Computed values

Crystal	Symmetry	Case	Theory	Remark	Total spin magnetic moment of the cell [μ_B]	Largest on-site spin moment [μ_B]
WMo3Te8	P-6m2	neutral Te vacancy (site 1 of 4), 36-atom cell	rVV10	-	2	0.461
yttrium scandium aluminum nitride (Y3Sc2AlN6)	P3m1, No. 156	neutral Sc-site vacancy (site 2 of 2), periodic cell with 36 atoms	PBE	doubtful: the moment doesn't fit the electron count, so bands are partly filled on this k-mesh	1.863	0.203